Computed values

When monoclinic Sb2S3 (space group P21/c) is calculated with HSE06, the calculated monolayer bandgap E_g is 2.68 eV.
When monoclinic Cu2TiF8 (space group C2/m) is calculated with HSE06, the calculated monolayer bandgap E_g is 5.01 eV.